Calculated properties

r2SCAN+rVV10 on rev-vdW-DF2 geometries run on bare (0001)-oriented cobalt surface, ordered monolayer of the alkyne C10H18 (R-C≡CH → RCC* + ½ H2, R = octyl), 1-molecule cell, 4.76 molecules/nm² (remark: not checked against measurements; uncertain by about 0.2 μB) finished: m_spin(coated FM slab) − m_spin(uncoated FM slab) = -0.5 μB per molecule